{"formula": "O_i defect in amorphous In-Ga oxide, cation ratio In:Ga = 1:5", "case": "site hosting a peroxo group at defect charge 0, one O having Ga neighbors at 1.97 and 2.01 Å, its partner Ga at 1.95 Å and In at 2.23 Å", "xc": "HSE06 hybrid DFT", "remark": "a learned potential made the glass; not checked against measurements, and a related check on crystals missed; the RPA puts such levels lower in energy; one site in one model", "transition level below conduction band (0/-2) [eV]": 1.18}
{"formula": "O_i defect in amorphous In-Zn oxide, cation ratio In:Zn = 1:1", "case": "site hosting a peroxo group at defect charge 0, one O having Zn neighbors at 1.96 and 2.09 Å, its partner Zn at 2.06 Å and In at 2.13 Å", "xc": "r2SCAN meta-GGA", "remark": "a learned potential made the glass; not checked against measurements, and a related check on crystals missed; a single hole may be bound too weakly; one site in one model", "transition level below conduction band (0/-1) [eV]": 0.30, "transition level below conduction band (-1/-2) [eV]": 0.39, "transition level above valence band (0/-1) [eV]": 0.53, "transition level above valence band (-1/-2) [eV]": 0.44}
{"formula": "O interstitial in amorphous In-Ga-Zn-O (In:Ga:Zn = 2:1:2)", "case": "at a site where it rests at charge 0 as a peroxide ion, with O bonded to Zn at 1.99 Å, Zn at 2.05 Å, and O bonded to Ga at 2.10 Å, In at 2.24 Å, Zn at 2.25 Å", "xc": "DD-PBE0", "remark": "a learned potential made the glass; not checked against measurements, and a related check on crystals missed; one site in one model", "transition level below conduction band (0/-2) [eV]": 1.21}